Simulation summary

| formula | symmetry | functional | phonon cutoff frequency [cm^-1] | highest LO phonon frequency at Γ [cm^-1] | average phonon frequency [cm^-1] | Debye temperature from the mean phonon frequency [K] | largest gap in the vibrational density of states (VDOS) [cm^-1] | zero-point vibrational energy (ZPVE) [meV per atom] |
|---|---|---|---|---|---|---|---|---|
| tetragonal MnGa2S4 | I-4, no. 82 | r²SCAN | 381 | 381 | 223 | 428 | 31 | 41.5 |